Calculated properties

When Ni2AuSe3 (No. 164) is calculated with r2SCAN meta-GGA, the compression modulus is 78 GPa.